{"compound": "orthorhombic AuRhSnS3", "space_group": "#63", "method": "r2SCAN meta-GGA", "plasma energy ħω_p [eV]": 1.54, "r.m.s. Fermi speed [×10⁵ m/s]": 2.57, "ρλ [×10⁻¹⁶ Ω m²]": 58.7, "smallest principal plasma frequency [eV]": 1.38, "highest plasma frequency ωp in any direction [eV]": 1.73, "product of bulk resistivity and mean free path (ρ0λ) along the optimal axis [×10⁻¹⁶ Ω m²]": 50.0}
{"compound": "orthorhombic Sc5Nb", "space_group": "#65", "method": "r2SCAN meta-GGA", "plasma energy ħω_p [eV]": 2.30, "r.m.s. Fermi speed [×10⁵ m/s]": 2.10, "ρλ [×10⁻¹⁶ Ω m²]": 21.1, "smallest principal plasma frequency [eV]": 2.04, "highest plasma frequency ωp in any direction [eV]": 2.48, "product of bulk resistivity and mean free path (ρ0λ) along the optimal axis [×10⁻¹⁶ Ω m²]": 17.8}
{"compound": "hexagonal Ta2Zn3Al", "space_group": "#194", "method": "r2SCAN meta-GGA", "plasma energy ħω_p [eV]": 3.52, "r.m.s. Fermi speed [×10⁵ m/s]": 4.27, "ρλ [×10⁻¹⁶ Ω m²]": 17.8, "smallest principal plasma frequency [eV]": 2.91, "highest plasma frequency ωp in any direction [eV]": 4.49, "product of bulk resistivity and mean free path (ρ0λ) along the optimal axis [×10⁻¹⁶ Ω m²]": 11.9}
{"compound": "Ba2GeAsP", "space_group": "P21/m", "method": "r2SCAN+rVV10", "plasma energy ħω_p [eV]": 2.61, "r.m.s. Fermi speed [×10⁵ m/s]": 5.12, "ρλ [×10⁻¹⁶ Ω m²]": 41.0, "smallest principal plasma frequency [eV]": 0.90, "highest plasma frequency ωp in any direction [eV]": 4.19, "product of bulk resistivity and mean free path (ρ0λ) along the optimal axis [×10⁻¹⁶ Ω m²]": 17.1}
{"compound": "tetragonal Ta2MoGa", "space_group": "#123", "method": "r2SCAN meta-GGA", "plasma energy ħω_p [eV]": 4.41, "r.m.s. Fermi speed [×10⁵ m/s]": 4.43, "ρλ [×10⁻¹⁶ Ω m²]": 12.4, "smallest principal plasma frequency [eV]": 4.01, "highest plasma frequency ωp in any direction [eV]": 4.60, "product of bulk resistivity and mean free path (ρ0λ) along the optimal axis [×10⁻¹⁶ Ω m²]": 11.7}
{"compound": "monoclinic Ti2Cr4Ga3C3", "space_group": "#15", "method": "r2SCAN meta-GGA", "plasma energy ħω_p [eV]": 1.64, "r.m.s. Fermi speed [×10⁵ m/s]": 1.76, "ρλ [×10⁻¹⁶ Ω m²]": 34.7, "smallest principal plasma frequency [eV]": 0.99, "highest plasma frequency ωp in any direction [eV]": 1.95, "product of bulk resistivity and mean free path (ρ0λ) along the optimal axis [×10⁻¹⁶ Ω m²]": 24.7}
{"compound": "ScPt2Al", "space_group": "Fm-3m", "method": "r2SCAN meta-GGA", "plasma energy ħω_p [eV]": 6.54, "r.m.s. Fermi speed [×10⁵ m/s]": 7.91, "ρλ [×10⁻¹⁶ Ω m²]": 9.31}
{"compound": "rhombohedral Sc4Pd2InGa", "space_group": "#166", "method": "r2SCAN meta-GGA", "plasma energy ħω_p [eV]": 4.72, "r.m.s. Fermi speed [×10⁵ m/s]": 5.10, "ρλ [×10⁻¹⁶ Ω m²]": 11.8, "smallest principal plasma frequency [eV]": 4.67, "highest plasma frequency ωp in any direction [eV]": 4.75, "product of bulk resistivity and mean free path (ρ0λ) along the optimal axis [×10⁻¹⁶ Ω m²]": 11.7}